Calculated properties

magnesium telluride (Fm-3m) / HSE06 / calculated band gap: 1.08 eV [experiment: MgTe (zincblende, F-43m): band gap = 3.4 eV (direct, low temperature)]
thallium tetrafluoroaluminate (P4/mmm) / rev-vdW-DF2 / calculated density: 5.94 g/cc / E_compound − E_competing phases: 7 meV per atom [experiment: density = 6.09 g/cm³ (tetragonal)]
NdRbTe2 (R-3m) / r2SCAN+rVV10 / shear modulus G: 18 GPa / elastic modulus: 45 GPa
SnNb2O6 (C2/c) / G₀W₀@r2SCAN (with r2SCAN's spin-orbit coupling added) / calculated smallest direct gap from G0W0 with spin-orbit coupling: 3.16 eV / calculated Eg,dir − Eg (G0W0+SOC): 0.12 eV